First-principles data

Calculations on tetragonal Ir5Ca2B2As (P4/mbm) with r²SCAN yield a density of 13.40 g/cm3, an energy relative to competing phases of 177 meV/atom, a cohesion energy of 5.99 eV/atom and an electronic DOS g(EF) of 0.26 per eV per atom.
Calculations on Ir4Ga3Si (Im-3m) with r²SCAN yield a density of 15.24 g/cm3, an energy relative to competing phases of 164 meV/atom, a cohesion energy of 5.56 eV/atom and an electronic DOS g(EF) of 0.60 per eV per atom.
With r²SCAN, we obtain for Al5Ge2O4(AsO4)5 (P1) a density of 3.50 g/cm3, an energy relative to competing phases of 36 meV/atom and a cohesion energy of 5.09 eV/atom.
With r2SCAN+rVV10, we obtain for LaLuAs (I4/mmm) a density of 8.22 g/cm3, a cohesion energy of 5.07 eV/atom and an electronic DOS g(EF) of 0.817 per eV per atom.